Calculated properties

Compound  Space group  Method  Remark  Highest optical phonon frequency at Γ [1/cm]
ZnTiSb2O6  P1  r2SCAN  without LO-TO splitting  757
KIrZnH6  P312  r2SCAN  has imaginary modes; without LO-TO splitting  2139